DFT results

* Ga3P2As (space group Cc), (010) surface, 11.7 Å film: HSE06 conduction band minimum below the vacuum level 3.91 eV
* TiCo3 (space group R-3m), (0001) surface, 6.1 Å film: r2SCAN (remark: doubtful) specific surface energy 2.33 J m-2